Relaxed structures from a DFT study of these cases:
- a 2-atom Nb cluster on β-Si3N4(10-10) with 4.5 NH2 and 4.5 NH per nm²
- a single Nb adatom on β-Si3N4(10-10) with 4.5 NH2 and 4.5 NH per nm²
- a 3-atom Nb cluster on β-Si3N4(10-10) with 4.5 NH2 and 4.5 NH per nm²
- a 4-atom Nb cluster on β-Si3N4(10-10) with 4.5 NH2 and 4.5 NH per nm²
- a 5-atom Nb cluster on β-Si3N4(10-10) with 4.5 NH2 and 4.5 NH per nm²
- a 6-atom Nb cluster on β-Si3N4(10-10) with 4.5 NH2 and 4.5 NH per nm²

They can include metastable forms and reference structures, such as a clean host or a free molecule. Learned potentials proposed many of the starting structures, and made any amorphous part.

A slab (H30N54Nb3Si36, net moment 1 μB), relaxed in r2SCAN+rVV10 with the first 48 atoms held:
123
Lattice="11.5584 0 0 -1.5723 11.451 0 0 0 27.6" pbc="T T F"
H 10.956 0.417 2
H 8.768 2.326 2
H 6.58 4.234 2
H 4.391 6.142 2
H 2.203 8.051 2
H 0.014 9.96 2
H 4.838 0.961 3.159
H 2.649 2.87 3.159
H 0.461 4.778 3.159
H 9.831 6.686 3.159
H 7.642 8.595 3.159
H 5.454 10.504 3.159
Si 10.872 0.317 3.477
Si 8.683 2.225 3.477
Si 6.495 4.134 3.477
Si 4.306 6.042 3.477
Si 2.118 7.951 3.477
Si -0.071 9.859 3.477
N 5.232 0.477 3.956
N 9.247 0.663 3.975
N 3.044 2.386 3.956
N 7.058 2.571 3.975
N 0.855 4.294 3.956
N 4.87 4.48 3.975
N 10.225 6.203 3.956
N 2.681 6.388 3.975
N 8.037 8.111 3.956
N 0.493 8.297 3.975
N 5.848 10.02 3.956
N 9.863 10.205 3.975
N 0.355 1.511 4.179
N 9.725 3.42 4.179
N 7.536 5.328 4.179
N 5.348 7.237 4.179
N 3.159 9.145 4.179
N 0.971 11.054 4.179
Si 1.998 1.186 4.629
Si -0.19 3.095 4.629
Si 9.18 5.004 4.629
Si 6.991 6.912 4.629
Si 4.803 8.82 4.629
Si 2.614 10.729 4.629
Si 6.138 1.516 4.997
Si 3.95 3.425 4.997
Si 1.761 5.333 4.997
Si -0.427 7.242 4.997
Si 8.943 9.15 4.997
Si 6.754 11.059 4.997
N 7.251 0.601 5.945
N 5.062 2.506 5.943
N 2.884 4.418 5.928
N 0.682 6.319 5.945
N 10.049 8.229 5.949
N 7.873 10.151 5.945
N 2.127 1.284 6.365
N -0.059 3.2 6.366
N 9.275 5.068 6.356
N 7.111 6.987 6.358
N 4.928 8.903 6.359
N 2.736 10.803 6.363
Si 3.233 0.337 7.305
Si 1.053 2.279 7.322
Si 10.41 4.168 7.314
Si 8.217 6.059 7.312
Si 6.036 7.974 7.312
Si 3.836 9.856 7.322
Si 3.018 4.566 7.64
Si 7.364 0.707 7.671
Si 5.183 2.62 7.662
Si 0.819 6.459 7.675
Si 10.161 8.353 7.675
Si 7.981 10.273 7.673
N 6.805 2.28 8.15
N 4.642 4.192 8.147
N 2.453 6.122 8.118
N 8.999 0.396 8.154
N 0.228 8.026 8.152
N 9.61 9.929 8.163
N 4.141 1.409 8.316
N 2.003 3.326 8.341
N -0.241 5.245 8.281
N 9.107 7.148 8.307
N 6.945 9.056 8.315
N 4.754 10.941 8.313
N 0.15 1.221 8.358
N 9.513 3.136 8.387
N 7.329 5.027 8.399
N 5.17 6.937 8.377
N 2.929 8.82 8.367
N 0.762 10.75 8.363
Si 7.875 3.444 8.842
Si 5.683 5.385 8.833
Si 1.327 9.166 8.811
Si -0.865 11.098 8.835
Si 10.083 1.557 8.856
H 2.583 2.721 8.925
H 7.43 8.532 9.036
H 4.581 0.905 9.078
H 5.185 10.449 9.087
H 9.376 6.788 9.214
Si 3.634 7.384 9.175
H -0.387 5.226 9.287
Nb 2.194 5.394 10.257
H 5.466 8.469 10.443
N 7.779 3.143 10.539
N 10.063 1.292 10.562
N 5.558 5.241 10.607
N 4.463 8.387 10.579
N 1.256 9.035 10.586
N -0.885 10.865 10.556
H 4.11 9.306 10.824
H 5.145 4.351 10.878
H 0.352 9.459 10.867
H 9.739 11 10.933
H 1.289 0.072 11.045
H 9.162 1.513 10.967
H 6.903 2.876 10.957
H 1.967 9.629 11.016
H 10.77 1.816 11.067
H 6.464 5.303 11.063
H 8.352 3.665 11.187
Nb 3.814 6.575 11.666
Nb 1.354 7.053 11.658

A slab (H30N54Nb3Si36, net moment 1 μB), relaxed in r2SCAN+rVV10 with the first 48 atoms held:
123
Lattice="11.5584 0 0 -1.5723 11.451 0 0 0 27.6" pbc="T T F"
H 10.956 0.417 2
H 8.768 2.326 2
H 6.58 4.234 2
H 4.391 6.142 2
H 2.203 8.051 2
H 0.014 9.96 2
H 4.838 0.961 3.159
H 2.649 2.87 3.159
H 0.461 4.778 3.159
H 9.831 6.686 3.159
H 7.642 8.595 3.159
H 5.454 10.504 3.159
Si 10.872 0.317 3.477
Si 8.683 2.225 3.477
Si 6.495 4.134 3.477
Si 4.306 6.042 3.477
Si 2.118 7.951 3.477
Si -0.071 9.859 3.477
N 5.232 0.477 3.956
N 9.247 0.663 3.975
N 3.044 2.386 3.956
N 7.058 2.571 3.975
N 0.855 4.294 3.956
N 4.87 4.48 3.975
N 10.225 6.203 3.956
N 2.681 6.388 3.975
N 8.037 8.111 3.956
N 0.493 8.297 3.975
N 5.848 10.02 3.956
N 9.863 10.205 3.975
N 0.355 1.511 4.179
N 9.725 3.42 4.179
N 7.536 5.328 4.179
N 5.348 7.237 4.179
N 3.159 9.145 4.179
N 0.971 11.054 4.179
Si 1.998 1.186 4.629
Si -0.19 3.095 4.629
Si 9.18 5.004 4.629
Si 6.991 6.912 4.629
Si 4.803 8.82 4.629
Si 2.614 10.729 4.629
Si 6.138 1.516 4.997
Si 3.95 3.425 4.997
Si 1.761 5.333 4.997
Si -0.427 7.242 4.997
Si 8.943 9.15 4.997
Si 6.754 11.059 4.997
N 5.062 2.503 5.946
N 2.87 4.407 5.937
N 0.682 6.313 5.938
N 10.052 8.226 5.948
N 7.263 0.606 5.963
N 7.873 10.151 5.963
N 9.275 5.104 6.343
N 2.141 1.287 6.354
N -0.053 3.209 6.351
N 7.09 6.998 6.358
N 4.907 8.896 6.362
N 2.734 10.81 6.359
Si 3.238 0.341 7.311
Si 1.054 2.265 7.277
Si 10.397 4.182 7.27
Si 8.212 6.082 7.31
Si 6.028 7.982 7.322
Si 3.845 9.886 7.321
Si 7.382 0.729 7.702
Si 5.183 2.635 7.67
Si 3.002 4.567 7.654
Si 0.815 6.443 7.664
Si 10.181 8.342 7.677
Si 7.997 10.27 7.701
N 4.622 4.212 8.123
N 2.467 6.143 8.076
N 0.264 8.009 8.127
N 9.021 0.398 8.241
N 6.801 2.299 8.177
N 9.634 9.915 8.171
N 0.151 1.215 8.301
N 4.111 1.444 8.303
N 9.472 3.141 8.282
N 1.957 3.336 8.345
N -0.198 5.185 8.283
N 9.153 7.122 8.289
N 6.942 9.059 8.296
N 4.748 10.973 8.299
N 7.311 5.056 8.375
N 5.138 6.956 8.415
N 2.943 8.867 8.406
N 0.766 10.767 8.374
Si 10.105 1.628 8.837
Si 7.873 3.484 8.848
Si -0.874 11.111 8.843
H 2.561 2.745 8.929
Si 5.682 5.365 8.859
Si 3.495 7.289 8.858
Si 1.291 9.19 8.863
H 4.378 1.073 9.206
H -0.615 5.428 9.241
H 4.941 10.643 9.234
H 9.219 6.903 9.279
H 7.084 8.771 9.254
Nb 0.442 3.751 10.129
N 10.392 1.921 10.54
N 5.555 5.051 10.533
N 1.048 8.988 10.536
N 7.906 3.246 10.552
N 3.318 7.051 10.599
N -1.102 11.074 10.551
H 4.673 4.738 10.933
H 0.743 8.079 10.914
H -1.021 10.145 10.944
H 10.795 1.111 11.007
H 9.555 2.232 11.027
H 6.986 3.249 10.973
H 8.477 3.942 11.036
H 2.804 7.827 11.009
H 1.099 0.234 11.068
H 4.218 6.965 11.06
H 6.163 5.472 11.22
H 1.362 9.628 11.248
Nb 1.868 5.187 11.552
Nb -0.258 5.564 11.807

A slab (H30N54Nb3Si36, net moment 1 μB), relaxed in r2SCAN+rVV10 with the first 48 atoms held:
123
Lattice="11.5584 0 0 -1.5723 11.451 0 0 0 27.6" pbc="T T F"
H 10.956 0.417 2
H 8.768 2.326 2
H 6.58 4.234 2
H 4.391 6.142 2
H 2.203 8.051 2
H 0.014 9.96 2
H 4.838 0.961 3.159
H 2.649 2.87 3.159
H 0.461 4.778 3.159
H 9.831 6.686 3.159
H 7.642 8.595 3.159
H 5.454 10.504 3.159
Si 10.872 0.317 3.477
Si 8.683 2.225 3.477
Si 6.495 4.134 3.477
Si 4.306 6.042 3.477
Si 2.118 7.951 3.477
Si -0.071 9.859 3.477
N 5.232 0.477 3.956
N 9.247 0.663 3.975
N 3.044 2.386 3.956
N 7.058 2.571 3.975
N 0.855 4.294 3.956
N 4.87 4.48 3.975
N 10.225 6.203 3.956
N 2.681 6.388 3.975
N 8.037 8.111 3.956
N 0.493 8.297 3.975
N 5.848 10.02 3.956
N 9.863 10.205 3.975
N 0.355 1.511 4.179
N 9.725 3.42 4.179
N 7.536 5.328 4.179
N 5.348 7.237 4.179
N 3.159 9.145 4.179
N 0.971 11.054 4.179
Si 1.998 1.186 4.629
Si -0.19 3.095 4.629
Si 9.18 5.004 4.629
Si 6.991 6.912 4.629
Si 4.803 8.82 4.629
Si 2.614 10.729 4.629
Si 6.138 1.516 4.997
Si 3.95 3.425 4.997
Si 1.761 5.333 4.997
Si -0.427 7.242 4.997
Si 8.943 9.15 4.997
Si 6.754 11.059 4.997
N 5.062 2.5 5.945
N 2.873 4.414 5.94
N 0.686 6.317 5.941
N 10.056 8.229 5.949
N 7.262 0.605 5.961
N 7.874 10.15 5.962
N 2.129 1.274 6.35
N 9.28 5.104 6.348
N -0.065 3.21 6.353
N 7.093 7.002 6.357
N 4.906 8.9 6.361
N 2.732 10.81 6.358
Si 3.24 0.345 7.308
Si 1.049 2.267 7.266
Si 10.407 4.193 7.297
Si 8.217 6.088 7.31
Si 6.032 7.989 7.319
Si 3.849 9.896 7.32
Si 7.385 0.735 7.698
Si 5.192 2.64 7.666
Si 3.004 4.563 7.662
Si 0.818 6.452 7.663
Si 10.188 8.355 7.676
Si 8.002 10.277 7.699
N 4.635 4.22 8.107
N 2.465 6.139 8.109
N 0.271 8.021 8.137
N 9.026 0.407 8.227
N 6.812 2.309 8.171
N 9.644 9.93 8.165
N 0.154 1.235 8.324
N 4.124 1.446 8.29
N 9.476 3.159 8.313
N 2.002 3.29 8.321
N -0.189 5.21 8.278
N 9.154 7.139 8.285
N 6.948 9.066 8.29
N 4.755 10.979 8.292
N 7.317 5.074 8.393
N 5.139 6.965 8.409
N 2.946 8.88 8.41
N 0.767 10.781 8.377
Si 10.097 1.636 8.842
H 2.68 2.669 8.794
Si 7.87 3.495 8.852
Si 5.678 5.374 8.863
Si 3.5 7.306 8.861
Si 1.295 9.209 8.863
Si -0.872 11.124 8.858
H 4.269 1.166 9.252
H -0.364 5.269 9.298
H 9.179 6.95 9.277
H 7.013 8.837 9.271
H 4.866 10.715 9.261
Nb 0.745 3.289 10.265
N 5.488 5.076 10.531
N 1.028 9.051 10.542
N 10.346 1.866 10.557
N 7.867 3.252 10.56
N 3.316 7.11 10.605
N -1.112 11.088 10.561
H 4.629 4.65 10.896
H 0.814 8.137 10.939
H 10.665 1.016 11.02
H 9.513 2.23 11.014
H 6.939 3.203 10.961
H 4.154 6.703 11.014
H -0.94 10.175 10.962
H 1.04 0.315 11.064
H 8.396 3.942 11.085
H 3.11 7.99 11.066
H 1.379 9.704 11.227
H 6.079 5.451 11.255
Nb 1.562 5.511 11.398
Nb 2.182 3.537 12.17

A slab (H30N54Nb3Si36, net moment 1 μB), relaxed in r2SCAN+rVV10 with the first 48 atoms held:
123
Lattice="11.5584 0 0 -1.5723 11.451 0 0 0 27.6" pbc="T T F"
H 10.956 0.417 2
H 8.768 2.326 2
H 6.58 4.234 2
H 4.391 6.142 2
H 2.203 8.051 2
H 0.014 9.96 2
H 4.838 0.961 3.159
H 2.649 2.87 3.159
H 0.461 4.778 3.159
H 9.831 6.686 3.159
H 7.642 8.595 3.159
H 5.454 10.504 3.159
Si 10.872 0.317 3.477
Si 8.683 2.225 3.477
Si 6.495 4.134 3.477
Si 4.306 6.042 3.477
Si 2.118 7.951 3.477
Si -0.071 9.859 3.477
N 5.232 0.477 3.956
N 9.247 0.663 3.975
N 3.044 2.386 3.956
N 7.058 2.571 3.975
N 0.855 4.294 3.956
N 4.87 4.48 3.975
N 10.225 6.203 3.956
N 2.681 6.388 3.975
N 8.037 8.111 3.956
N 0.493 8.297 3.975
N 5.848 10.02 3.956
N 9.863 10.205 3.975
N 0.355 1.511 4.179
N 9.725 3.42 4.179
N 7.536 5.328 4.179
N 5.348 7.237 4.179
N 3.159 9.145 4.179
N 0.971 11.054 4.179
Si 1.998 1.186 4.629
Si -0.19 3.095 4.629
Si 9.18 5.004 4.629
Si 6.991 6.912 4.629
Si 4.803 8.82 4.629
Si 2.614 10.729 4.629
Si 6.138 1.516 4.997
Si 3.95 3.425 4.997
Si 1.761 5.333 4.997
Si -0.427 7.242 4.997
Si 8.943 9.15 4.997
Si 6.754 11.059 4.997
N 7.25 0.597 5.95
N 5.063 2.504 5.943
N 2.882 4.411 5.912
N 0.685 6.322 5.926
N 10.049 8.228 5.941
N 7.871 10.142 5.953
N 2.136 1.298 6.366
N -0.028 3.239 6.367
N 9.312 5.114 6.363
N 7.084 6.991 6.362
N 4.89 8.883 6.366
N 2.723 10.787 6.371
Si 3.251 0.36 7.315
Si 1.068 2.297 7.319
Si 10.438 4.194 7.32
Si 8.226 6.09 7.315
Si 6.016 7.974 7.33
Si 3.843 9.867 7.345
Si 3.068 4.563 7.6
Si 0.816 6.522 7.63
Si 7.38 0.735 7.679
Si 5.219 2.654 7.664
Si 10.176 8.396 7.659
Si 7.988 10.284 7.684
N 2.465 6.13 8.017
N 6.84 2.32 8.147
N 4.679 4.242 8.102
N 0.272 8.099 8.058
N 9.016 0.413 8.159
N 9.632 9.962 8.174
N 4.141 1.464 8.3
N 2.006 3.377 8.342
N -0.167 5.265 8.337
N 9.179 7.148 8.286
N 6.954 9.058 8.282
N 4.748 10.98 8.294
N 0.164 1.256 8.356
N 9.536 3.161 8.365
N 7.349 5.067 8.396
N 5.137 6.971 8.443
N 0.788 10.797 8.402
N 2.978 8.85 8.489
Si 10.094 1.587 8.862
H 2.585 2.78 8.937
Si 7.909 3.489 8.869
Si 5.719 5.396 8.896
Si 1.328 9.208 8.861
Si -0.85 11.142 8.855
Si 3.495 7.237 8.984
H 10.781 5.611 9.08
H 4.427 1.077 9.19
H 8.926 7.201 9.266
H 6.89 8.939 9.284
H 4.88 10.716 9.261
Nb 1.694 5.252 10.044
N 3.143 6.67 10.534
N 10.053 1.33 10.562
N 7.873 3.205 10.564
N 5.684 5.097 10.585
N 1.095 8.993 10.581
N -0.877 10.965 10.578
H 9.135 1.542 10.943
H 0.395 9.672 10.918
H 1.266 0.214 11.043
H 6.965 3.405 10.97
H 4.79 5.337 11.008
H 9.744 11.075 10.954
H 10.728 1.889 11.077
H 8.579 3.712 11.091
H 6.426 5.544 11.109
H 1.948 9.072 11.122
Nb 0.243 6.952 11.339
H 2.178 4.365 11.668
Nb 2.163 6.223 12.325
H 0.883 7.394 13.136

A slab (H30N54Nb3Si36, net moment 1 μB), relaxed in PBEsol with the first 48 atoms held:
123
Lattice="11.5584 0 0 -1.5723 11.451 0 0 0 27.6" pbc="T T F"
H 10.956 0.417 2
H 8.768 2.326 2
H 6.58 4.234 2
H 4.391 6.142 2
H 2.203 8.051 2
H 0.014 9.96 2
H 4.838 0.961 3.159
H 2.649 2.87 3.159
H 0.461 4.778 3.159
H 9.831 6.686 3.159
H 7.642 8.595 3.159
H 5.454 10.504 3.159
Si 10.872 0.317 3.477
Si 8.683 2.225 3.477
Si 6.495 4.134 3.477
Si 4.306 6.042 3.477
Si 2.118 7.951 3.477
Si -0.071 9.859 3.477
N 5.232 0.477 3.956
N 9.247 0.663 3.975
N 3.044 2.386 3.956
N 7.058 2.571 3.975
N 0.855 4.294 3.956
N 4.87 4.48 3.975
N 10.225 6.203 3.956
N 2.681 6.388 3.975
N 8.037 8.111 3.956
N 0.493 8.297 3.975
N 5.848 10.02 3.956
N 9.863 10.205 3.975
N 0.355 1.511 4.179
N 9.725 3.42 4.179
N 7.536 5.328 4.179
N 5.348 7.237 4.179
N 3.159 9.145 4.179
N 0.971 11.054 4.179
Si 1.998 1.186 4.629
Si -0.19 3.095 4.629
Si 9.18 5.004 4.629
Si 6.991 6.912 4.629
Si 4.803 8.82 4.629
Si 2.614 10.729 4.629
Si 6.138 1.516 4.997
Si 3.95 3.425 4.997
Si 1.761 5.333 4.997
Si -0.427 7.242 4.997
Si 8.943 9.15 4.997
Si 6.754 11.059 4.997
N 5.065 2.509 5.947
N 2.887 4.421 5.935
N 7.255 0.606 5.951
N 0.682 6.319 5.953
N 10.05 8.231 5.954
N 7.877 10.155 5.951
N 2.132 1.289 6.372
N -0.057 3.2 6.372
N 9.277 5.069 6.365
N 7.118 6.992 6.365
N 4.934 8.909 6.365
N 2.742 10.809 6.368
Si 3.24 0.344 7.317
Si 1.064 2.29 7.337
Si 10.415 4.173 7.328
Si 8.222 6.064 7.328
Si 6.046 7.983 7.323
Si 3.841 9.864 7.333
Si 7.371 0.711 7.682
Si 5.191 2.625 7.67
Si 3.027 4.573 7.654
Si 0.825 6.465 7.691
Si 10.164 8.361 7.682
Si 7.985 10.278 7.685
N 2.47 6.139 8.123
N 9.006 0.403 8.169
N 6.813 2.284 8.167
N 4.656 4.198 8.152
N 0.231 8.034 8.161
N 9.617 9.938 8.176
N 4.152 1.41 8.344
N -0.238 5.252 8.304
N 9.1 7.163 8.337
N 6.953 9.059 8.349
N 4.764 10.942 8.342
N 0.161 1.231 8.381
N 9.522 3.144 8.416
N 2.023 3.325 8.369
N 7.338 5.038 8.435
N 5.178 6.949 8.394
N 2.936 8.826 8.383
N 0.774 10.757 8.386
Si 1.332 9.166 8.839
Si 10.092 1.561 8.883
H 2.652 2.69 8.895
Si 7.881 3.449 8.872
Si 5.683 5.392 8.865
Si -0.855 11.105 8.859
H 4.665 0.853 9.04
H 7.521 8.474 8.978
H 5.265 10.396 9.055
H 9.439 6.754 9.21
Si 3.64 7.391 9.193
H -0.325 5.2 9.329
Nb 2.226 5.405 10.23
H 5.471 8.478 10.432
N 10.067 1.288 10.596
N 7.786 3.131 10.577
N 5.533 5.231 10.641
N 4.462 8.39 10.602
N 1.24 9.027 10.618
N -0.876 10.87 10.589
H 4.102 9.321 10.835
H 5.085 4.337 10.89
H 0.324 9.482 10.883
H 9.147 1.544 10.976
H 6.89 2.866 10.98
H 9.733 11.045 10.952
H 1.308 0.092 11.064
H 10.772 1.839 11.094
H 6.446 5.269 11.114
H 1.968 9.608 11.06
H 8.338 3.686 11.23
Nb 1.368 7.046 11.633
Nb 3.823 6.592 11.662

A slab (H30N54Nb3Si36, net moment 1 μB), relaxed in rev-vdW-DF2 with the first 48 atoms held:
123
Lattice="11.5584 0 0 -1.5723 11.451 0 0 0 27.6" pbc="T T F"
H 10.956 0.417 2
H 8.768 2.326 2
H 6.58 4.234 2
H 4.391 6.142 2
H 2.203 8.051 2
H 0.014 9.96 2
H 4.838 0.961 3.159
H 2.649 2.87 3.159
H 0.461 4.778 3.159
H 9.831 6.686 3.159
H 7.642 8.595 3.159
H 5.454 10.504 3.159
Si 10.872 0.317 3.477
Si 8.683 2.225 3.477
Si 6.495 4.134 3.477
Si 4.306 6.042 3.477
Si 2.118 7.951 3.477
Si -0.071 9.859 3.477
N 5.232 0.477 3.956
N 9.247 0.663 3.975
N 3.044 2.386 3.956
N 7.058 2.571 3.975
N 0.855 4.294 3.956
N 4.87 4.48 3.975
N 10.225 6.203 3.956
N 2.681 6.388 3.975
N 8.037 8.111 3.956
N 0.493 8.297 3.975
N 5.848 10.02 3.956
N 9.863 10.205 3.975
N 0.355 1.511 4.179
N 9.725 3.42 4.179
N 7.536 5.328 4.179
N 5.348 7.237 4.179
N 3.159 9.145 4.179
N 0.971 11.054 4.179
Si 1.998 1.186 4.629
Si -0.19 3.095 4.629
Si 9.18 5.004 4.629
Si 6.991 6.912 4.629
Si 4.803 8.82 4.629
Si 2.614 10.729 4.629
Si 6.138 1.516 4.997
Si 3.95 3.425 4.997
Si 1.761 5.333 4.997
Si -0.427 7.242 4.997
Si 8.943 9.15 4.997
Si 6.754 11.059 4.997
N 2.886 4.42 5.939
N 7.253 0.602 5.955
N 5.062 2.506 5.952
N 0.683 6.32 5.955
N 10.049 8.229 5.959
N 7.875 10.152 5.955
N 2.128 1.286 6.377
N -0.059 3.201 6.376
N 9.274 5.068 6.367
N 7.109 6.987 6.369
N 4.93 8.905 6.369
N 2.737 10.803 6.373
Si 3.241 0.346 7.327
Si 1.062 2.291 7.345
Si 10.416 4.177 7.335
Si 8.223 6.068 7.334
Si 6.044 7.984 7.334
Si 3.843 9.864 7.343
Si 7.378 0.719 7.688
Si 5.197 2.634 7.678
Si 3.032 4.582 7.658
Si 0.83 6.471 7.692
Si 10.172 8.366 7.692
Si 7.995 10.287 7.691
N 2.47 6.143 8.139
N 9.016 0.415 8.174
N 6.822 2.297 8.168
N 4.662 4.211 8.162
N 0.244 8.043 8.17
N 9.627 9.947 8.185
N 4.149 1.423 8.345
N -0.231 5.256 8.307
N 9.114 7.162 8.333
N 6.952 9.072 8.342
N 4.762 10.955 8.34
N 0.168 1.241 8.409
N 9.529 3.157 8.44
N 2.017 3.339 8.374
N 5.187 6.962 8.433
N 2.949 8.836 8.418
N 0.782 10.768 8.415
N 7.346 5.048 8.454
Si 10.095 1.571 8.906
H 2.614 2.719 8.943
Si 7.885 3.457 8.892
Si 5.693 5.4 8.883
Si 1.34 9.176 8.86
Si -0.851 11.112 8.884
H 4.594 0.911 9.112
H 7.429 8.548 9.081
H 5.187 10.462 9.129
Si 3.648 7.399 9.232
H -0.381 5.237 9.323
H 9.368 6.807 9.257
Nb 2.201 5.393 10.267
N 10.057 1.285 10.619
N 7.763 3.128 10.593
H 5.468 8.477 10.556
N 1.252 9.022 10.643
N -0.885 10.862 10.614
N 5.538 5.246 10.664
N 4.452 8.396 10.671
H 5.134 4.34 10.933
H 4.095 9.324 10.919
H 0.337 9.453 10.919
H 9.138 1.509 11.011
H 6.87 2.839 10.985
H 9.725 10.999 10.984
H 1.288 0.075 11.114
H 10.757 1.823 11.139
H 6.442 5.331 11.142
H 1.968 9.618 11.088
H 8.302 3.673 11.264
Nb 3.79 6.568 11.73
Nb 1.324 7.029 11.688

A slab (H30N54Nb3Si36, net moment 1 μB), relaxed in PBEsol with the first 48 atoms held:
123
Lattice="11.5584 0 0 -1.5723 11.451 0 0 0 27.6" pbc="T T F"
H 10.956 0.417 2
H 8.768 2.326 2
H 6.58 4.234 2
H 4.391 6.142 2
H 2.203 8.051 2
H 0.014 9.96 2
H 4.838 0.961 3.159
H 2.649 2.87 3.159
H 0.461 4.778 3.159
H 9.831 6.686 3.159
H 7.642 8.595 3.159
H 5.454 10.504 3.159
Si 10.872 0.317 3.477
Si 8.683 2.225 3.477
Si 6.495 4.134 3.477
Si 4.306 6.042 3.477
Si 2.118 7.951 3.477
Si -0.071 9.859 3.477
N 5.232 0.477 3.956
N 9.247 0.663 3.975
N 3.044 2.386 3.956
N 7.058 2.571 3.975
N 0.855 4.294 3.956
N 4.87 4.48 3.975
N 10.225 6.203 3.956
N 2.681 6.388 3.975
N 8.037 8.111 3.956
N 0.493 8.297 3.975
N 5.848 10.02 3.956
N 9.863 10.205 3.975
N 0.355 1.511 4.179
N 9.725 3.42 4.179
N 7.536 5.328 4.179
N 5.348 7.237 4.179
N 3.159 9.145 4.179
N 0.971 11.054 4.179
Si 1.998 1.186 4.629
Si -0.19 3.095 4.629
Si 9.18 5.004 4.629
Si 6.991 6.912 4.629
Si 4.803 8.82 4.629
Si 2.614 10.729 4.629
Si 6.138 1.516 4.997
Si 3.95 3.425 4.997
Si 1.761 5.333 4.997
Si -0.427 7.242 4.997
Si 8.943 9.15 4.997
Si 6.754 11.059 4.997
N 2.872 4.408 5.942
N 0.681 6.315 5.945
N 7.266 0.611 5.97
N 5.066 2.506 5.953
N 10.054 8.231 5.957
N 7.877 10.156 5.97
N 9.28 5.109 6.346
N 2.15 1.291 6.361
N -0.051 3.206 6.352
N 7.094 7.002 6.364
N 4.91 8.896 6.37
N 2.742 10.812 6.367
Si 3.248 0.346 7.324
Si 1.063 2.275 7.284
Si 10.408 4.188 7.277
Si 8.222 6.09 7.321
Si 6.038 7.99 7.336
Si 3.854 9.892 7.337
Si 7.391 0.738 7.715
Si 5.192 2.644 7.681
Si 3.01 4.578 7.664
Si 0.818 6.441 7.679
Si 10.188 8.349 7.691
Si 8.005 10.28 7.714
N 4.633 4.224 8.131
N 2.48 6.159 8.077
N 0.272 8.014 8.145
N 6.808 2.308 8.205
N 9.644 9.925 8.196
N 9.032 0.409 8.258
N 0.168 1.225 8.323
N 4.108 1.459 8.333
N 9.472 3.149 8.284
N -0.175 5.168 8.299
N 9.161 7.127 8.313
N 6.946 9.07 8.319
N 4.75 10.984 8.324
N 1.985 3.33 8.37
N 7.32 5.069 8.396
N 2.96 8.879 8.445
N 0.781 10.772 8.403
N 5.154 6.97 8.455
Si 10.119 1.647 8.855
H 2.655 2.69 8.857
Si 7.884 3.497 8.877
Si 5.691 5.371 8.889
Si 3.503 7.29 8.889
Si 1.301 9.191 8.897
Si -0.86 11.121 8.877
H 4.442 1.037 9.202
H 4.998 10.608 9.239
H -0.552 5.349 9.33
H 9.276 6.86 9.298
H 7.138 8.737 9.264
Nb 0.477 3.7 10.067
N 10.42 1.95 10.561
N 7.96 3.288 10.592
N 5.556 5.021 10.565
N 3.294 7.017 10.63
N 1.04 8.966 10.574
N -1.079 11.111 10.594
H 4.639 4.725 10.937
H 0.715 8.04 10.933
H 10.831 1.118 11.016
H 9.563 2.262 11.045
H 7.038 3.386 11.028
H 8.594 3.987 11.019
H 2.72 7.783 11.016
H -0.948 10.179 10.998
H 1.133 0.304 11.078
H 4.196 6.984 11.116
H 6.119 5.502 11.265
H 1.375 9.591 11.304
Nb 1.891 5.13 11.499
Nb -0.224 5.533 11.714
